{"compound": "Pb2CaO2Br2", "space_group": "C2/m", "method": "an optimally tuned hybrid (PBE-based)", "tuned short-range exact-exchange admixture [%]": 18.4, "WF spread Ω for the orbital used to tune the hybrid [Å²]": 2.63}
{"compound": "Pd4SrRb", "space_group": "F-43m", "system": "H at an interstitial site", "method": "DFT-LDA", "E_bind (single H interstitial) [eV]": 0.73, "V(host + one H atom) − V(host) [Å³]": 7.5, "H-induced change in net cell magnetic moment (one atom added) [Bohr magnetons]": 0.00}